Calculated properties

DFT-r2SCAN run on amorphous oxide of Ga and Zn in the atomic ratio 1:1, O atom (bonded to 2 Ga and 1 Zn; 2.84 Å from the defect) at an O vacancy holding one H (charge +1; as H on metal; the missing O was bonded to 1 Ga and 2 Zn; nearest metals Ga at 1.7 Å, Zn at 2.0 Å, Zn at 2.2 Å, Zn at 2.9 Å and Zn at 3.8 Å) (remark: such values missed their lab check; a learned potential made the glass) finished: C_Q(¹⁷O) = 5.15 MHz, quadrupolar asymmetry = 0.89